DFT results

Task: estimate the HSE06 ΔSCF on r2SCAN+rVV10 geometries result for a surface Ga atom (bonded to 4 O, and to F of the adsorbate; 0.9 Å below the adsorbate-free surface's top heavy atom) beside reacted XeF2 (split into Xe (on Zn) and 2 × F (on Ga)) on bare amorphous InGaZnO4 (coverage 0.86 per nm²) (remark: its lab check passed, but had no case like this; one small patch, and a learned potential made the glass; its calibration, in a metal, may not carry over; other products may be lower).
Answer: E_B(Ga 2p3/2) (adsorbate-free surface E_vac = 0, calibrated to one experimental line) 1123.96 eV